α-Al2O3, Cu on the Al site (Cu_Al), neutral, 2 unpaired electrons
functional: HSE06
on-site spring constant k_min of copper in the most compliant direction: 21.7 eV/Å²
intermediate principal on-site spring constant k_mid of copper: 24.5 eV/Å²
largest eigenvalue of the on-site force-constant matrix of Cu: 24.5 eV/Å²

aqueous equilibrium [Sn(H2O)6]⁴⁺ + Cl⁻ ⇌ [SnCl(H2O)5]³⁺ + H2O
functional: LC-ωPBE-D3(BJ)/SMD//B3LYP-D4 with no outer waters
remark: the same calculation in ωB97M-V/SMD missed its lab check; the method's mean absolute error on like measurements is 8.8 log units
log K for binding at 25 °C: 22.0

amorphous indium gallium oxide with an atomic In:Ga ratio of 1:1, O atom (bonded to 4 In and 1 Ga at 2.19 to 2.36 Å), defect-free, quenched sample 3
functional: r2SCAN with semicore states
remark: such values missed their lab check; a learned potential made the glass
C_Q(¹⁷O): -1.84 MHz

amorphous MoO3, OH coverage 4.1 nm⁻² (native MoOx model), reaction O-H* + HfCl4 → O-HfCl3* + HCl, 1.46 nm² cell
functional: r2SCAN+rVV10
remark: one patch of a glass that a learned potential made
final-state (FS) bond length of the new Hf–O bond: 1.98 Å

insertion reaction SiHCl3 + SiF2 → SiHCl2SiClF2 in the gas phase
functional: r2SCAN-D4//ωB97X-D3(BJ)
enthalpy of reaction at 298 K: -145.9 kJ mol⁻¹

a Si dangling bond (backed by two O and one Ge) near the interface of SiO2 on Ge(001), 1.1 Å into the amorphous SiO2 from interface 2, total charge +1, reaction: Si-H + H on an anion → bare Si + H2
functional: HSE06
remark: one path at one site in one model; the bonds that change differ from those named; this method missed its lab check
energy of the transition state with respect to a lone neutral dangling bond, a free H2 molecule and a hole at the Ge VBM: 0.01 eV
energy of the reaction end point, taking the isolated charge-neutral dangling bond plus H2(g) plus a hole at the germanium VBM as zero: -1.23 eV

amorphous SiO2 with 4.1 OH per 100 Å² of surface, reaction O-H* + HfCp(NMe2)3 → O-Hf(C5H5)(NMe2)2* + HNMe2 (HfCp(NMe2)3 = (cyclopentadienyl)tris(dimethylamido)hafnium), 1.45 nm² cell
functional: r2SCAN+rVV10
remark: one patch of a glass that a learned potential made; the slab has a lower form
final-state (FS) bond length of the new Hf–O bond: 2.07 Å

a-InGaZnO (In:Ga:Zn = 1:1:4), hydroxyl's O at interstitial H (charge +1)
functional: LAK on r2SCAN geometries
remark: such values missed their lab check; a learned potential made the glass; some sites include a lasting rearrangement of the glass
mean magnitude of the ¹⁷O quadrupolar coupling constant C_Q over 15 sites: 5.26 MHz
unsigned ¹⁷O QCC (C_Q), min. over 15 sites: 3.75 MHz
maximum absolute nuclear quadrupole coupling constant C_Q of oxygen-17 among 15 sites: 7.55 MHz
spread (1 s.d.) in the absolute value of the nuclear quadrupole coupling constant C_Q of ¹⁷O among 15 sites: 0.94 MHz
¹⁷O NMR quadrupolar coupling magnitude abs(C_Q), averaged over the 3 sites with 1 O–Ga and 2 O–Zn bonds each: 5.25 MHz
¹⁷O NMR quadrupolar coupling magnitude abs(C_Q), averaged over the 4 sites with 1 O–In and 2 O–Zn bonds each: 4.83 MHz

thermal ALD of Ru on Ru(0001) from [RuCl2(CO)3]2, then CH3CH2I, then H2, doses: 10 Pa for 2 s then 100 Pa for 10 s then 100 Pa for 10 s, with 5 s purges
functional: a mean-field microkinetic model on rev-vdW-DF2 (worse than guessing on published processes)
remark: this model missed its lab check; the model has no sink for the precursor's carbon, so any that stays limits growth; no growth of Ru; that may be false, as this functional puts deposition too far uphill
net Ru gain per ALD cycle at a substrate temperature of 100 °C: 0.035 atoms/nm²

gaseous Ru(CO)2(thf), name: dicarbonyl(tetrahydrofuran)ruthenium
functional: ωB97M-V//ωB97X-D3(BJ)
remark: not checked against measurements
adiabatic ionization potential: 6.23 eV

gaseous RuOCl2, name: dichlorooxoruthenium
functional: ωB97M-V//ωB97X-D3(BJ)
contribution of ruthenium 4d atomic orbitals to the molecular orbital holding the excess electron in the relaxed anion: 65 %
contribution of oxygen 2p atomic orbitals to the molecular orbital holding the excess electron in the relaxed anion: 26 %
contribution of chlorine 3p atomic orbitals to the molecular orbital holding the excess electron in the relaxed anion: 6 %
rms radius of the added electron's orbital at the anion equilibrium geometry: 1.4 Å

a-InGaZnO (In:Ga:Zn = 2:3:1), Ga atom (neighbours O at 1.82, 1.86, 1.86 and 1.86 Å; nearest metal In at 3.04 Å; 4.83 Å from the defect) at an O vacancy (charge +1; the missing O was bonded to 1 In, 2 Ga and 1 Zn; nearest metals Ga at 1.8 Å, Ga at 2.3 Å, In at 2.3 Å, Zn at 2.8 Å and Ga at 3.4 Å)
functional: r²SCAN
remark: a learned potential made the glass; this form is never the stable one in HSE06
l = 0 component of the spin population in the atom's PAW augmentation sphere: 0.002 electrons
p-orbital spin population in the atom's PAW sphere: 0.003 electrons
d spin density integrated over the atom's PAW sphere: 0.001 electrons

reaction RhF6* + Si* → RhF5* + SiF* on Si-terminated MnP-type RhSi(011) (axes b < a < c)
functional: harmonic transition-state theory on r2SCAN+rVV10//rev-vdW-DF2
remark: the same calculation in rev-vdW-DF2 missed its lab check on barriers; the path may rise further; only an estimate, as no saddle converged
common logarithm of the rate constant of the back reaction in s⁻¹ per site, at 300 °C and unit coverages: -10.2

solid Ga(Me)3, molecular crystal, space group C2/c, 8 formula units per primitive cell
functional: rev-vdW-DF2
average Ga–C bond length: 1.985 Å
intermolecular d_min(C···H): 2.75 Å
min. intermol. H-H dist.: 2.30 Å
min. intermol. C-C dist.: 3.55 Å
intermolecular d_min(Ga···C): 3.06 Å

HCN on (110)-oriented tetragonal MoSi2 with a mixed Mo/Si terminating layer
functional: rev-vdW-DF2
ZPE change on adsorption: 0.09 eV
net charge of the adsorbed species by Bader analysis: -1.85 e
work function change upon adsorption at one adsorbate per 1.25 nm²: 0.09 eV
largest harmonic frequency of the adsorbed species: 2975 cm⁻¹

rutile polymorph of TiO2, (111) film clamped to the lattice of WO2, space group C2/c
functional: r2SCAN+rVV10
remark: not checked against measurements
calculated Eg: 2.46 eV

intermediate complex in the ligand exchange AlH(CH3)2 + Zn(C2H5)2 → Al(C2H5)(CH3)2 + ZnH(C2H5) in the gas phase, singlet, with both the old and the new bonds
functional: r2SCAN-D4//ωB97X-D3(BJ)
remark: not checked against measurements
ΔH(298 K) relative to separated reactants: -97.1 kJ mol⁻¹

the gas-phase reaction Si(OMe)4 → SiH(OMe)3 + HCHO
functional: transition-state theory on ωB97M-V//PBE0-D3(BJ)
remark: not checked against measurements
log10 of the first-order rate coefficient at the high-pressure limit, in s⁻¹, at 200 °C: -22.8
log10 of the first-order rate coefficient at the high-pressure limit, in s⁻¹, at 300 °C: -16.5
log10 of the first-order rate coefficient at the high-pressure limit, in s⁻¹, at 400 °C: -12.0

NH3* dissociation to NH2* + H* on Br/Mo(110) with 6.2 Br atoms/nm², 1.12 nm² cell
functional: r2SCAN+rVV10//rev-vdW-DF2
remark: the same calculation in rev-vdW-DF2 missed its lab check on clean surfaces' barriers
energy barrier for the surface reaction from the adsorbed initial state: 1.05 eV
activation barrier for the back reaction starting from separately adsorbed products: 1.72 eV
change in transition-state energy from the clean surface, with both energies relative to the gas: 0.27 eV

gas-phase ion-pair formation e⁻ + GaMe(NEt2) → GaMe⁺ + NEt2⁻ + e⁻
functional: r2SCAN-D4//ωB97X-D3(BJ)
remark: not checked against measurements
minimum energy thermochemically required for the reaction at 0 K: 8.67 eV

NbC (Fm-3m), Ru diffusion by exchange with a vacancy, on Nb's site, paired with a vacancy of Nb
functional: RPBE on r2SCAN geometries
remark: the same calculation in r2SCAN missed its lab check; the ideal crystal is unstable in this method
diffusion activation energy at constant vacancy concentration: 3.92 eV

amorphous In-Zn oxide (In:Zn = 1:5), Zn atom (neighbours O at 1.96, 2.00 and 2.01 Å; H at 1.70 Å; nearest metal Zn at 2.87 Å; 1.7 Å from the defect) at an O vacancy holding one H (charge +1; as H on metal; the missing O was bonded to 1 In and 4 Zn; nearest metals Zn at 1.8 Å, Zn at 2.2 Å, In at 2.2 Å, Zn at 2.6 Å and Zn at 2.7 Å)
functional: r²SCAN
remark: such values missed their lab check; a learned potential made the glass
QCC C_Q for Zn-67: -14.4 MHz
electric-field-gradient (EFG) asymmetry η: 0.69

Hf0.25Zr0.75O2 in the tetragonal P42/nmc structure with Sr replacing 3.12% of the cations, charge-balanced by vacancies on 1.56% of the O sites, stress-free, one quasi-random Zr24Hf7SrO63 cell
functional: r2SCAN+rVV10
remark: the tetragonal cell is distorted, and is tetragonal only on average
volume/cation: 33.67 Å3

tetragonal (P42/nmc) HfO2 with Ba on 3.12% of the cation sites and compensating vacancies on 1.56% of the O sites, clamped to the polar phase's (111) plane at -1% biaxial strain, in its own lowest orientation, one quasi-random Hf31BaO63 cell
functional: r2SCAN+rVV10
remark: not checked against measurements; the tetragonal cell is distorted, and is tetragonal only on average
tr(ε∞)/3: 4.75

a-InGaZnO (In:Ga:Zn = 5:1:6), O atom (bonded to 1 In, 1 Ga and 2 Zn; 3.04 Å from the defect) at an O vacancy (charge +2; the missing O was bonded to 3 In and 1 Zn; nearest metals In at 2.4 Å, In at 2.5 Å, Zn at 2.7 Å, In at 2.9 Å and Zn at 3.1 Å)
functional: r²SCAN
remark: not checked against measurements; a learned potential made the glass; without the cell's charged background, about 0.2 eV higher per unit of positive charge; with the core hole its sign may differ
initial-state O 1s binding energy relative to the average for oxygen in the defect-free film: 0.05 eV
ΔEB(O 1s, initial state) with respect to the same site in the defect-free cell: 0.20 eV

Cl atom elimination from TeO2Cl upon gas-phase electron capture to leave the TeO2⁻ anion
functional: ωB97M-V//ωB97X-D3(BJ)
remark: not checked against measurements
minimum energy thermochemically required for the reaction at 0 K: -1.04 eV

ZrPdSi (Pnma), r2SCAN structure, axes b < a < c
functional: PBEsol + Boltzmann transport with a constant mean free path
remark: the same calculation in r2SCAN missed its lab check
295 K ordinary Hall coeff. (low field, B along a, − for electrons, + for holes): -176 ×10⁻¹⁰ m³/C
low-field Hall coefficient R0 for H ∥ b at T = 295 K: 70.9 ×10⁻¹⁰ m³/C
ordinary Hall coefficient R0 in the low-field limit (T = 295 K, H ∥ c, negative for electrons): 51.1 ×10⁻¹⁰ m³/C
orientationally averaged weak-field ordinary Hall coefficient at 295 K: -18.0 ×10⁻¹⁰ m³/C

electron-attachment-induced cleavage of vapor-phase BH2(NH2) into neutral BH(NH2) and the atomic hydrogen anion
functional: CCSD(T)//ωB97X-D3(BJ)
remark: not checked against measurements
minimum energy thermochemically required for the reaction at 0 K: 3.79 eV

Kr–Cs pair (neutral atoms, isolated), lowest electronic state found, head-on collision, by centre-of-mass energy
functional: scalar-relativistic CCSD(T)
remark: not checked against measurements
closest-approach distance at 1000 eV: 0.699 Å
closest-approach distance at 3000 eV: 0.4897 Å

gaseous SiCl3(dmae), name: trichloro(2-dimethylaminoethoxy)silane
functional: ωB97X-D3(BJ)
energy of zero-point vibrations: 4.153 eV

C (Fd-3m), interstitial Zn, charge +2, no free-carrier scattering, 1e20 defects/cm³
functional: HSE06 (partly with r2SCAN force constants) + T-matrix and Boltzmann transport
remark: the same calculation in r2SCAN missed its lab check on dopants that give free carriers; may not be converged in the phonon mesh; from a small supercell, whose images affect the defect strongly
lattice contribution to thermal conductivity at 300 K including boundary scattering with Lb = 20 nm: 55.2 W/m-K
lattice contribution to thermal conductivity at 300 K including boundary scattering with Lb = 100 nm: 124 W/m-K
lattice contribution to thermal conductivity at 300 K including boundary scattering with Lb = 1000 nm: 197 W/m-K

underdense amorphous InGaZnO4 of density 5.53 g/cm³, Zn atom (bonded to 4 O; 3.36 Å from the defect) at an O vacancy holding one H (charge -1; as H on metal; the missing O was bonded to 1 Ga and 2 Zn; nearest metals Ga at 1.6 Å, Zn at 2.4 Å, Zn at 2.8 Å, Zn at 3.3 Å and Ga at 3.3 Å)
functional: r²SCAN
remark: not checked against measurements; a learned potential made the glass; metals trap two of the electrons, and in HSE06 such forms are almost never as stable as charge +1; without the cell's charged background, about 0.2 eV higher per unit of positive charge; with the core hole its sign may differ
initial-state Zn 1s binding energy relative to the average for zinc in the defect-free film: 0.36 eV
ΔEB(Zn 1s, initial state) with respect to the same site in the defect-free cell: 0.41 eV